Crystal; Symmetry; Case; Method; Result; experiment
zinc-blende boron nitride; -; ε_[111] = -1.5%, uniaxial; r2SCAN meta-GGA; "lowest zone-centre optic mode frequency (negative when imaginary) 1042 1/cm; direction-averaged lattice contribution to the thermal conductivity at 300 K 875.2 W/mK; κph(300 K) perpendicular to the c axis 854.9 W/mK; lattice thermal conductivity κL along c at 300 K 915.9 W/mK; average lattice thermal conductivity of the isotopically pure crystal at 300 K 1936 W/mK"; "unstrained BN (cubic, F-43m): thermal conductivity = 6 W/(cm K) (polycrystal), thermal conductivity = 740 W/(m K) (296 K); unstrained BN (zincblende, F-43m): thermal conductivity = 7.4 W/(cm K)"
Ga2Ru3Ta; P4/mmm, No. 123; -; HISS; lowest zone-centre optic mode frequency (negative when imaginary) 87.81 1/cm; -
Ni2RhLu3; P4/mmm, No. 123; at the lattice parameters of Sc3RhNi2; SevenNet-l3i5 (machine-learned potential); lowest zone-centre optic mode frequency (negative when imaginary) 56.76 1/cm; -
Pt2TiSe6; P-3m1, No. 164; pressurized to 8 GPa; r2SCAN+D3(BJ); lowest zone-centre optic mode frequency (negative when imaginary) 45.59 1/cm; -